Calculated properties

[RPBE on r²SCAN+rVV10 geometries] a shorted capacitor of polar (Pca21) Hf0.5Zr0.5O2 (111) between Ir(111) electrodes, 6 cation planes thick, ordered alloy, fcc Ir strained to fit the film, abrupt single-domain model, polarization counted from cubic fluorite, with 1/2 O removed and 1/2 F added for each outermost cation at its top interface, polarized toward the top interface (remark: not checked against measurements; includes any change in the interface's reconstruction): energy change from the stoichiometric interface (relative to O2 and F2 at 0 K, uncorrected) = -0.45 eV per O replaced
[ωB97M-V/SMD//B3LYP-D4] intermediate in the aqueous oxidation of the Si-H bond of Si(OH)3-H by ClO⁻, 3 further explicit waters, etchant at 1 mol/L, multistep oxidation; at this point: adduct: Si-H Wiberg bond order (bond to the leaving group) = 0.77, intrinsic atomic orbital charge on the central Si = 1.62 e, intrinsic atomic orbital charge on the leaving H = -0.25 e
[HSE06-D3(BJ)//r²SCAN+rVV10] clean InAs(001)-β2(2×4), reaction Zn(C2H5)2(g) → ZnC2H5* + C2H5* (dissociative adsorption) at the two atoms of one dimer (bare As and bare As), the dimer is a top one, 2.96 nm² cell (remark: not checked against measurements): adsorption energy before reaction (negative if bound) = -0.85 eV, reaction energy (from the separated reactants to the product) = -1.71 eV
[ωB97M-V//r²SCAN+rVV10] (101) surface of α-cristobalite SiO2 with 4.9 F/nm², ligand transfer F* + CF3COOH → CF3COO* + HF, which hands CF3COO to a top Si atom (originally bonded to 3 O and 1 F), in-plane supercell area: 1.63 nm2 (remark: r2SCAN+rVV10 missed its lab check on barriers): activation barrier (from the adsorbed state) = 1.28 eV, transition-state energy (relative to the separated reactants) = 0.77 eV, reverse barrier (from the adsorbed products) = 0.12 eV, overall barrier (largest rise from any state to a later one, desorption included) = 1.28 eV